{"formula": "CH3OH* → CH3O* + H* on Cp-precovered Ru(10-15) (1.8 Cp/nm²)", "case": "1.69 nm² cell", "xc": "r²SCAN+rVV10//rev-vdW-DF2", "remark": "the same calculation in rev-vdW-DF2 missed its lab check on clean surfaces' barriers; any barrier to entering the layer is left out", "apparent activation barrier, referenced to the gas-phase reactant [eV]": -0.33}
{"formula": "the reaction MoF5* → MoF4* + F* on Mo(110) precovered with 10.7 F per nm²", "case": "1.12 nm² cell", "xc": "RPBE//rev-vdW-DF2", "remark": "the layer has a lower arrangement that the search missed; the layer rearranges into a higher form than its reference, and a lower one may exist", "apparent activation barrier, referenced to the gas-phase reactant [eV]": -0.51, "transition-state destabilisation relative to the clean surface, both energies referenced to the gas (positive = less stable) [eV]": 1.98}
{"formula": "reaction Rh(C2H4)2(acac)* → Rh(C2H4)2* + acac* on Rh(111) precovered with 10.2 Si per nm²", "case": "1.57 nm² cell, acac: acetylacetonate", "xc": "rev-vdW-DF2", "remark": "this method missed its lab check on clean surfaces' barriers; the saddle has no imaginary mode on a rigid slab; the surface itself rearranges", "apparent activation barrier, referenced to the gas-phase reactant [eV]": -3.61}
{"formula": "Al(CH3)2Cl* → Al(CH3)2* + Cl* over Al-terminated RuAl(100) in the presence of 6.5 CH3 per nm²", "case": "1.07 nm² cell", "xc": "rev-vdW-DF2", "remark": "this method missed its lab check on clean surfaces' barriers; the saddle has no imaginary mode on a rigid slab; the layer rearranges into a higher form than its reference, and a lower one may exist", "apparent activation barrier, referenced to the gas-phase reactant [eV]": 0.57}
{"formula": "decomposition of surface-bound HCOOH to surface-bound HCOO and H on Ir(111) with 3.9 coadsorbed CO per nm²", "case": "1.03 nm² cell", "xc": "RPBE//rev-vdW-DF2", "remark": "any barrier to entering the layer is left out", "apparent activation barrier, referenced to the gas-phase reactant [eV]": 0.74}
{"formula": "reaction Co(acac)2* → Co(CH3C(O)CHC(CH2)O)(acac)* + H* on Co/Si-terminated CoSi(100) precovered with 14.1 Si per nm²", "case": "1.56 nm² cell, acac: acetylacetonate", "xc": "optB88-vdW//rev-vdW-DF2", "remark": "the same calculation in rev-vdW-DF2 missed its lab check on clean surfaces' barriers; the surface itself rearranges", "apparent activation barrier, referenced to the gas-phase reactant [eV]": -1.31, "transition-state destabilisation relative to the clean surface, both energies referenced to the gas (positive = less stable) [eV]": 1.01}
{"formula": "reaction Mo(N(CH3)2)4* → Mo(CH3NCH2)(N(CH3)2)3* + H* on Si-terminated tetragonal MoSi2(112)", "xc": "rev-vdW-DF2", "remark": "this method missed its lab check", "apparent activation barrier, referenced to the gas-phase reactant [eV]": -1.94}